Calculated properties

Ge2 Mg1 O4 Sn1, 2D form by r2SCAN (remark: doubtful: the cell and its end members may not have kept one structure) -> energy of mixing from MgSn3O4 and MgGe3O4 as such sheets -2.986 meV/atom